Ca3MnZr4F24 (Pm-3m)
functional: PET-OMat corrected by r2SCAN, by classical dynamics
mean coefficient of linear thermal expansion between 300 and 800 K: 1.0 10⁻⁶/K